Computed values

The (110) surface of Fe4Ge in I4/m (8.7 Å film) was studied in DFT-HSE06, where its average DOS within approximately ±0.2 eV of the Fermi level equals 0.370 states/eV per atom, its near-E$_{F}$ spin polarization equals -20.34 % and its maximum site-projected spin moment equals 3.145 Bohr magnetons.

Within DFT-HSE06, the (100) SrAg$_{2}$Zn$_{2}$ surface in P4/nmm (4.5 Å film) (remark: doubtful: it includes the strain energy of another functional's geometry) is found to have an E$_{surf}$ of 0.7 J m⁻².